crystal; symmetry; case; theory; result; experimental value
Y2Hf2O7; P1; -; r2SCAN meta-GGA; volume per atom 12.8 Å³/atom; -
rhombohedral Sb₂Te₃; R-3m; -; HSE06 hybrid DFT; calculated Eg^dir 0.43 eV; -
LaMnOsO₆; P312; -; r2SCAN meta-GGA; net magnetic moment μ 0.00 μ_B/atom; -
full-Heusler Ru₂TiGe; -; -; r2SCAN meta-GGA; "density 9.73 g/cc; ΔE vs. competing phases -208 meV atom⁻¹; atomisation energy per atom 6.05 eV atom⁻¹"; -
HfIrBe; P-62m; -; r2SCAN meta-GGA; volume per atom 15.1 Å³/atom; -
YMn₃O₆; Pban; -; r2SCAN meta-GGA; "density 5.09 g/cc; ΔE vs. competing phases 73 meV atom⁻¹; atomisation energy per atom 5.59 eV atom⁻¹"; -
TaMnP; Pnma; double counting: fixed, kelvin: 600; PBEsol+DMFT at 600 K with a fixed double counting, paramagnetic; "calculated paramagnetic-phase band gap from dynamical mean-field theory 0.0 eV; ratio of the DMFT effective mass to the band mass 2.8; DMFT Sommerfeld coefficient Cel/T per formula unit 35.7 mJ/(mol K²); maximum single-axis long-lived local moment of the paramagnetic phase from DMFT 1.2 Bohr magnetons; largest equal-time local moment ⟨m_z²⟩^(1/2) from dynamical mean-field theory (DMFT) 2.23 Bohr magnetons"; -
Na₂SiN₂; Ibam; -; HSE06 hybrid DFT; calculated Eg^dir 3.99 eV; -
FeI₂; C2/m; -; r²SCAN+U+rVV10; heat of formation -0.43 eV atom⁻¹; FeI2 (C6, P-3m1): formation enthalpy = -104.6 kJ/mol, or -0.3614 eV/atom (298 K)
TmCd₃; Cmcm; treated as non-magnetic; r2SCAN meta-GGA; "density 9.28 g/cc; Fermi-level density of states 0.382 per eV per atom"; -
VP₂O₇; Fdd2; -; DFT (PBE); "maximum on-site magnetic moment 0.66 Bohr magnetons; spontaneous magnetization 0.00 T; lowest energy among non-FM spin configurations, referenced to FM -1 meV per magnetic atom"; -
Cu₂MgSnS₄; Pm; -; r2SCAN meta-GGA; "density 4.45 g/cc; atomisation energy per atom 3.74 eV atom⁻¹; Fermi-level density of states 0.164 per eV per atom"; -